Pb₈S₇Se [P2/m] by vdW-DF-cx → calculated band gap 0.40 eV
BiCs₂F₆In [Fm3̄m] by PBE0 → calculated band gap 2.94 eV
CdIn2Se4 [I-42m], at 3 GPa by RPBE → calculated band gap 0.89 eV [measured: CdIn2Se4 (phase not stated) at ambient pressure: band gap = 1.55 eV (298 K)]
2H-tungsten diselenide, biaxial ε∥ = +1%, (0001) plane by r²SCAN0 → calculated band gap 2.09 eV [measured: unstrained WSe2 (layer-type, P63/mmc): band gap = 1.2 eV]
Cd₃MgS₄ [R3m], +0.8% strain applied along the [0001] axis by PBEsol → calculated band gap 1.32 eV
BaO₆PbSn₂ [P4/mmm] by PBEsol (remark: doubtful) → calculated band gap 1.20 eV
ruthenium tetraboride (RuB₄) [Pnnm] by WC → calculated band gap 0.00 eV
Rb2Se3 [Cmc21], -2.25% uniaxial strain along [010] by HSE06@PBE → calculated band gap 1.32 eV
Ge₆PbSi [Amm2], +1.6% strain applied along the [010] axis by GFN1-xTB (tight binding) → calculated band gap 0.00 eV
ZnGeN2 [R3m], -1.6% biaxial strain in the (0001) plane by PBEsol0 → calculated band gap 1.33 eV [measured: unstrained ZnGeN2 (Pna21): band gap = 3.3 eV (approximate value)]
Cd₅S₃Se₂ [R3m], +2% biaxial strain parallel to (0001), zero out-of-plane strain by revTPSS → calculated band gap 0.83 eV
HfO₄V [P2₁], biaxial ε∥ = +2%, (010) plane by PBEsol → calculated band gap 0.00 eV
NaCl-type silver chloride by PBE → calculated band gap 0.90 eV [measured: band gap = 3.3 eV (face-centred cubic)]
Ge₃Si [R3m], biaxial ε∥ = -2%, (101̄0) plane by HSE06 → calculated band gap 0.80 eV
Hf₅N₈Si [F4̄3m] by PBE → calculated band gap 1.04 eV
VSnS4, sheet, on the lattice of VSnSe4 by PBEsol → calculated band gap 0.00 eV
rubidium hexachlorotitanate (Rb₂TiCl₆) [Fm3̄m], lattice parameters set to Rb₂ZrCl₆ values by HSE06 → calculated band gap 3.57 eV
MoSi₆VW [Fmm2] by AM05 → calculated band gap 0.00 eV
AlAuO₁₂Sb₄ [P2/m] by HSE06 → calculated band gap 0.00 eV
FeB-type titanium monoboride by r2SCAN → calculated band gap 0.00 eV [measured: band gap = 0 eV (a metal, no gap)]
AgGaInPt [F4̄3m] by PBE → calculated band gap 0.00 eV
cadmium telluride (CdTe), biaxial ε∥ = +1%, (110) plane by TPSS → calculated band gap 0.73 eV [measured: unstrained CdTe (F-43m): band gap = 1.45 eV (bulk)]
FePd₃ [C2/m] by PBE → calculated band gap 0.00 eV [measured: FePd3 (Pm-3m): band gap = 0 eV (a metal, no gap)]
Mn3WP2As2 [Pm], +3.6% biaxial strain in the (001) plane by r2SCAN → calculated band gap 0.00 eV